Computed values

MnVP₂ (Pmn2₁, orthorhombic), (010) face, 5.3 Å thick film | DFT-PBE (remark: doubtful: it includes the strain energy of another functional's geometry) | surface energy 2.43 J/m2
VCrAs₂ (Pmc2₁, orthorhombic), (010) face, 6.2 Å thick film | MACE-MPA-0 (machine-learned potential) | surface energy 1.65 J/m2